GGA-PBEsol predicts that ZnCdSn2O6 in R32, #155 (remark: doubtful: the cell and its end members may not have kept one structure) has a ΔH_mix relative to CdSnO3 (R-3c) and ZnSnO3 (R-3c) of 18.88 meV atom⁻¹.